With rVV10, we obtain for WMoTe4 [Pmmn] (+1.5% uniaxial strain along [001], other dimensions held) a frequency of the lowest Γ-point optical mode (negative values denote imaginary frequencies) of 20.88 cm-1.
With MACE-MPA-0 (machine-learned potential), we obtain for B$_{4}$HfTi [P6/mmm] (uniaxial [0001] strain of +3.6%) a frequency of the lowest Γ-point optical mode (negative values denote imaginary frequencies) of 181.9 cm-1.
With SevenNet-l3i5 (machine-learned potential), we obtain for CdN$_{2}$Sn [P3m1] a frequency of the lowest Γ-point optical mode (negative values denote imaginary frequencies) of 67.08 cm-1.
With SevenNet-l3i5 (machine-learned potential), we obtain for FeCoGa2 [P21] a frequency of the lowest Γ-point optical mode (negative values denote imaginary frequencies) of 63.95 cm-1.